Simulation summary

Ta3SI4Br3 in P3m1
functional: r²SCAN+D3
calculated difference between the minimum direct gap and the fundamental band gap of the freestanding monolayer: 0.00 eV
single-layer E_vac − E_VBM (E_vac − EF for a metal): 5.27 eV
vacuum level offset ΔE_vac between the two sides of an isolated layer: 1.43 eV
calculated band gap increase from bulk to freestanding monolayer: 0.12 eV
areal magnetization of an isolated monolayer: 0 μB per nm²

MgHfN₂ in R3̄m
functional: r²SCAN+rVV10
formation enthalpy: -1.73 eV/atom

BaSrBi in I4/mmm
functional: r2SCAN
volume: 42.9 Å³/atom

ThFe₈Ga₄ in I4/mmm
functional: r2SCAN
formation enthalpy: -0.20 eV/atom